Calculated properties

r2SCAN gives AlPt2 [I4/mmm] (remark: doubtful) a ⟨v_F⟩ of 8.636 10⁵ m/s. PBEsol gives SrFe2TiO6 [R32] a net magnetic moment μ of 0.60 μB/atom. r2SCAN predicts that TaW7 [P2/m] has an average DOS within approximately ±0.2 eV of the Fermi level of 0.361 states/eV per atom. LDA gives TiPtS2Se2 [P-3m1] (+3% biaxial strain in the (0001) plane) a calculated VBM–CBM gap of 0.00 eV. PBE predicts that ZrNbF₆ [Fm3̄m] (under biaxial strain of +3% in the (001) plane, other dimensions fixed) has an average DOS within approximately ±0.2 eV of the Fermi level of 1.183 states/eV per atom, a strain-induced change in total energy of 25.36 meV/atom and an average in-plane stress (tensile positive) of 6.723 GPa. rVV10 predicts that h-boron nitride has a formation energy from the elements of -1.33 eV/atom. Measurements on BN (P63/mmc) find a formation enthalpy of -60.7 kcal/mol (hexagonal, 298 K, combustion calorimetry). mBJ predicts that LiFeF₄ [I4₁/amd] (remark: not the ground state; doubtful) has a harmonic average of the effective mass of holes over crystal directions of 3.362 m0. SevenNet-l3i5 (machine-learned potential) gives Li2AgHF2 [P-3m1] (remark: without LO-TO splitting) a highest Γ-point phonon frequency of 1025 1/cm. LDA gives Cd₆S₃Se₂Te [P31m] ([11̄00] axis strained uniaxially by -1.5%) a cell volume per atom of 26.7 Å3/atom. PBE predicts that HfNbIr2O8 [C2/m] (-1% uniaxial strain along [001]) has a cell volume per atom of 11.7 Å3/atom. PBEsol gives CdZnO₂ [P3m1] ((0001) in-plane biaxial strain of -1.2%) a strain-induced change in total energy of 2.081 meV/atom and an average in-plane stress (tensile positive) of -1.695 GPa. PET-OMat-S (machine-learned potential) predicts that InGa₃O₆ [R3] ((0001) in-plane biaxial strain of +1.2%) has a cell volume per atom of 11.0 Å3/atom. PBEsol gives Sc₂CuS₄ [I4/mmm] (remark: doubtful) an average DOS within approximately ±0.2 eV of the Fermi level of 0.235 states/eV per atom. SCAN predicts that zirconium titanate (ZrTiO₄) [Pc] (remark: doubtful) has a harmonic average of the effective mass of holes over crystal directions of 3.001 m0. PBEsol gives tetragonal perovskite barium titanium oxide (+5.4% shear, axes [110] and [001]) (remark: doubtful: the cells may differ in a second way, such as a distortion that only some of them made, so their differences needn't come from the stated change) an average distance from each atom to its closest neighbor of 2.045 Å, a min. Ti–1NN distance of 1.842 Å and a longest Ti bond length in the first coordination shell of 2.234 Å. r2SCAN+D3(BJ) predicts that Sb₄S₃Se₃ [P2₁/m] (under biaxial strain of +1% in the (001) plane, other dimensions fixed) has an average distance from each atom to its closest neighbor of 2.562 Å, a min. Sb–1NN distance of 2.461 Å and a longest Sb bond length in the first coordination shell of 3.512 Å. PBE gives B1 rubidium fluoride ((110) in-plane biaxial strain of -2%) a CBM effective mass of 0.48 m0. PBE predicts that SnSi₂ [Imm2] has a transverse acoustic velocity v_T in polycrystalline form of 3.375 km/s and a θ_D from the mean sound velocity of 379.8 K. SevenNet-l3i5 (machine-learned potential) predicts that Ba₃CaSi₈ [Cmmm] has a formation energy from the elements of -0.32 eV/atom. r2SCAN gives CoNi₃Si₄ [R3] (under biaxial strain of +2% in the (0001) plane, other dimensions fixed) an average DOS within approximately ±0.2 eV of the Fermi level of 0.291 states/eV per atom. PBE gives V2RhCo3 [P63/mmc] a formation energy from the elements of -0.05 eV/atom. PBEsol gives rammelsbergite (nickel diarsenide) [Pnnm] (+3.6% uniaxial deformation along [010], cell otherwise fixed) an average DOS within approximately ±0.2 eV of the Fermi level of 0.426 states/eV per atom, a strain-induced change in total energy of 15.73 meV/atom and an axial stress under uniaxial loading (tensile positive) of 8.461 GPa. rigid-ion Morse (force field) predicts that SnGeO₄ [Pnc2] ((001) in-plane biaxial strain of +3%) has a strain-induced change in total energy of 26.81 meV/atom and an average in-plane stress (tensile positive) of 13.09 GPa. r2SCAN gives CuIn₂SnO₆ [P6̄m2] an average DOS within approximately ±0.2 eV of the Fermi level of 0.092 states/eV per atom, a spin polarisation of the electronic states near the Fermi level of -54.11 % and a max. atomic spin moment m_s of 0.720 μ_B.